ordered Al₀.₂₅Ga₀.₇₅As (Cm), (010) surface, 6.0 Å film; DFT-PBEsol; electron affinity: 4.5 eV
Al₂Se₃ (R3), Se-site P (PSe) (site 2 of 4), 1 in 24; DFT (r2SCAN); substitution energy: 1.0 eV
alpha-Al₂O₃ (R3̄c), Al-site Zr (ZrAl), 1 in 16; AM05; total spin magnetic moment of the cell: 0.999 μ_B; largest local spin magnetic moment μ_spin: 0.666 μ_B
Zr₃CN, thin film exposing the (0001) face, about 10 Å thick, with Si for the outermost C; DFT-PBE; theoretical band gap: 0.0 eV